## Janus SnSSe, -1.2% biaxial strain in the (0001) plane
SevenNet-0+D3(BJ) (machine-learned potential) results
energy relative to the unstrained cell: 2.377 meV/atom
mean in-plane stress, positive in tension: -1.386 GPa